Computed values

compound & case & functional & remark & result \\
\hline
amorphous indium gallium zinc oxide with an atomic ratio of In:Ga:Zn = 1:2:1 & Ga atom (neighbours O at 1.87, 1.94, 2.00, 2.00 and 2.03 Å; nearest metal Ga at 2.95 Å; 1.85 Å from the defect) at an O vacancy (charge +1; the missing O was bonded to 3 Ga; nearest metals Ga at 1.8 Å, Ga at 1.9 Å, Ga at 2.1 Å, Zn at 2.7 Å and Ga at 3.6 Å) & LAK on r²SCAN geometries & a learned potential made the glass; this form is never the stable one in HSE06 & s-orbital spin population in the atom's PAW sphere 0.001 electrons; spin-up minus spin-down p occupancy of the atom's PAW sphere 0.007 electrons; spin-up minus spin-down d occupation in the atom's PAW sphere 0.009 electrons \\
amorphous Ga-Zn-O with Ga:Zn = 2:1 & Ga atom (neighbours O at 1.79, 1.82, 1.86 and 1.88 Å; nearest metal Ga at 3.10 Å; 4.55 Å from the defect) at an O vacancy (charge +1; the missing O was bonded to 2 Ga and 2 Zn; nearest metals Ga at 1.8 Å, Zn at 2.1 Å, Ga at 2.4 Å, Zn at 2.5 Å and Ga at 3.4 Å) & r2SCAN & a learned potential made the glass; this form is never the stable one in HSE06 & s-orbital spin population in the atom's PAW sphere 0.003 electrons; spin-up minus spin-down p occupancy of the atom's PAW sphere 0.003 electrons; spin-up minus spin-down d occupation in the atom's PAW sphere 0.001 electrons \\
amorphous In-Ga-O with In:Ga = 1:1 & O atom (neighbours Ga at 1.84 Å (which has 4 O), Ga at 1.90 Å (5 O), In at 2.19 Å (4 O); 3.21 Å from the defect) at an O vacancy holding one H (charge 0; as H on metal; the missing O was bonded to 3 In; nearest metals In at 1.9 Å, In at 2.1 Å, Ga at 3.2 Å, In at 3.3 Å and In at 3.5 Å) & HSE06 on r²SCAN geometries & a learned potential made the glass; it may ionize in a larger cell; this form is never the stable one in HSE06 & s-orbital spin population in the atom's PAW sphere 0.013 electrons; spin-up minus spin-down p occupancy of the atom's PAW sphere 0.067 electrons \\
InGaZnO4 (amorphous, quench rate = 3 K/ps) & O atom (neighbours Ga at 1.94 Å (which has 5 O), Ga at 1.99 Å (5 O), Zn at 2.06 Å (4 O), In at 2.22 Å (6 O); H at 2.24 Å; 2.24 Å from the defect) at interstitial H (charge 0; as H on metal; nearest metals In at 2.0 Å, Ga at 2.1 Å, Ga at 2.7 Å, Ga at 2.7 Å and In at 2.8 Å) & r2SCAN & a learned potential made the glass; the structure isn't a minimum in HSE06; this form is never the stable one in HSE06 & s-orbital spin population in the atom's PAW sphere 0.002 electrons; spin-up minus spin-down p occupancy of the atom's PAW sphere 0.072 electrons \\
amorphous In-Zn-O with In:Zn = 5:1 & O atom (neighbours In at 2.03 Å (which has 5 O), In at 2.08 Å (6 O), In at 2.13 Å (6 O); H at 2.20 Å; 2.2 Å from the defect) at interstitial H (charge 0; as H on metal; nearest metals In at 2.0 Å, In at 2.1 Å, Zn at 3.1 Å, In at 3.2 Å and In at 3.5 Å) & HSE06 on r²SCAN geometries & a learned potential made the glass; the structure isn't a minimum in HSE06; this form is never the stable one in HSE06 & s-orbital spin population in the atom's PAW sphere 0.007 electrons; spin-up minus spin-down p occupancy of the atom's PAW sphere 0.178 electrons \\
amorphous Ga-Zn-O with Ga:Zn = 5:1 & Ga atom (neighbours O at 1.81, 1.84 and 1.86 Å; nearest metal Ga at 2.73 Å; 1.86 Å from the defect) with the most spin in its sphere at an O vacancy holding one H (charge 0; as H on metal; the missing O was bonded to 2 Ga and 1 Zn; nearest metals Ga at 1.8 Å, Ga at 2.0 Å, Zn at 2.4 Å, Ga at 3.1 Å and Ga at 3.1 Å) & LAK on r²SCAN geometries & a learned potential made the glass; this form is never the stable one in HSE06 & s-orbital spin population in the atom's PAW sphere 0.052 electrons; spin-up minus spin-down p occupancy of the atom's PAW sphere 0.090 electrons; spin-up minus spin-down d occupation in the atom's PAW sphere 0.017 electrons \\
amorphous indium gallium zinc oxide with an atomic ratio of In:Ga:Zn = 4:1:1 & O atom (neighbours Ga at 1.85 Å (which has 3 O), Zn at 2.04 Å (4 O), Ga at 2.09 Å (5 O), In at 2.21 Å (5 O); 2.8 Å from the defect) at an O vacancy (charge +1; the missing O was bonded to 1 In, 1 Ga and 2 Zn; nearest metals Ga at 1.7 Å, Zn at 2.3 Å, In at 2.4 Å, Zn at 2.5 Å and Zn at 3.3 Å) & HSE06 on r²SCAN geometries & a learned potential made the glass; it may ionize in a larger cell; this form is never the stable one in HSE06 & s-orbital spin population in the atom's PAW sphere 0.005 electrons; spin-up minus spin-down p occupancy of the atom's PAW sphere 0.043 electrons \\
amorphous In-Ga oxide (In:Ga = 1:2) & In atom (neighbours O at 2.10, 2.11, 2.13, 2.26, 2.31 and 2.34 Å; nearest metal Ga at 3.09 Å; 4.88 Å from the defect) at an O vacancy (charge +1; the missing O was bonded to 3 Ga; nearest metals Ga at 1.9 Å, Ga at 2.0 Å, Ga at 2.5 Å, In at 3.2 Å and Ga at 3.3 Å) & HSE06 on r²SCAN geometries & a learned potential made the glass; it may ionize in a larger cell; this form is never the stable one in HSE06 & s-orbital spin population in the atom's PAW sphere 0.003 electrons; spin-up minus spin-down p occupancy of the atom's PAW sphere 0.001 electrons; spin-up minus spin-down d occupation in the atom's PAW sphere 0.000 electrons \\
amorphous indium gallium zinc oxide with an atomic ratio of In:Ga:Zn = 1:1:2 & O atom (neighbours Zn at 1.87 Å (which has 3 O), Zn at 1.97 Å (4 O), In at 2.05 Å (6 O); 4.19 Å from the defect) at an O vacancy holding one H (charge 0; as H on metal; the missing O was bonded to 1 Ga and 2 Zn; nearest metals Ga at 1.8 Å, Zn at 2.1 Å, Zn at 2.7 Å, Zn at 2.8 Å and Zn at 3.7 Å) & HSE06 on r²SCAN geometries & a learned potential made the glass; it may ionize in a larger cell; this form is never the stable one in HSE06 & s-orbital spin population in the atom's PAW sphere 0.007 electrons; spin-up minus spin-down p occupancy of the atom's PAW sphere 0.054 electrons \\
amorphous In-Zn oxide (In:Zn = 1:3) & O atom (neighbours Zn at 2.01 Å (which has 4 O), Zn at 2.03 Å (4 O), Zn at 2.06 Å (5 O), In at 2.24 Å (4 O), Zn at 2.29 Å (5 O); 3.38 Å from the defect) at an O vacancy (charge +1; the missing O was bonded to 2 In and 2 Zn; nearest metals In at 1.8 Å, Zn at 2.3 Å, In at 2.6 Å, Zn at 3.2 Å and Zn at 3.3 Å) & r2SCAN & a learned potential made the glass; it may ionize in a larger cell; this form is never the stable one in HSE06 & s-orbital spin population in the atom's PAW sphere 0.004 electrons; spin-up minus spin-down p occupancy of the atom's PAW sphere 0.035 electrons \\
amorphous indium gallium zinc oxide with an atomic ratio of In:Ga:Zn = 2:1:2 & H atom (neighbours Zn at 1.74 Å (which has 4 O), Zn at 1.95 Å (4 O); nearest O at 2.37 and 2.44 Å) with the most spin in its sphere at interstitial H (charge 0; as H on metal; nearest metals Zn at 1.7 Å, Zn at 2.0 Å, In at 3.1 Å, Ga at 3.1 Å and Zn at 3.3 Å) & LAK on r²SCAN geometries & a learned potential made the glass; the structure isn't a minimum in HSE06; this form is never the stable one in HSE06 & s-orbital spin population in the atom's PAW sphere 0.187 electrons \\
amorphous In-Ga-Zn oxide (In:Ga:Zn = 3:2:1) & O atom (neighbours Ga at 1.84 Å (which has 3 O), Ga at 1.92 Å (4 O), In at 2.12 Å (6 O); 2.73 Å from the defect) at an O vacancy (charge +1; the missing O was bonded to 3 In and 1 Ga; nearest metals Ga at 1.8 Å, In at 2.3 Å, In at 2.6 Å, In at 2.7 Å and In at 3.7 Å) & HSE06 on r²SCAN geometries & a learned potential made the glass; this form is never the stable one in HSE06 & s-orbital spin population in the atom's PAW sphere 0.008 electrons; spin-up minus spin-down p occupancy of the atom's PAW sphere 0.044 electrons \\